Benchmark for perovskite KMgF3 (Pm-3m)

Transverse speed of sound: expt.: 3.934 km/s (cubic perovskite, 293 K, Hill average of single-crystal elastic constants, ultrasonic pulse); 3.938 km/s (perovskite, single crystal, 298 K, Hill average of single-crystal constants, ultrasonic pulse) | calculated: DFT-LDA 4.043 km/s; WC 3.836 km/s; r2SCAN meta-GGA 4.077 km/s; PBE+D3(BJ) 3.908 km/s; PET-MAD-S 1.6 (machine-learned potential) 4.095 km/s; DFT (PBE) 3.784 km/s; PET-OMAD-S (machine-learned potential) 3.824 km/s; DFT (PBEsol) 3.867 km/s; SevenNet-l3i5 (machine-learned potential) 3.781 km/s; PET-OMat-S (machine-learned potential) 3.775 km/s
Density: expt.: 3.2 g/cm³ | calculated: DFT-LDA 3.35 g/cm³; rev-vdW-DF2 3.1 g/cm³; r2SCAN meta-GGA 3.17 g/cm³; HSE06 hybrid DFT 3.11 g/cm³; DFT (PBEsol) 3.153 g/cm³; r2SCAN0 3.23 g/cm³; r2SCAN+rVV10 3.21 g/cm³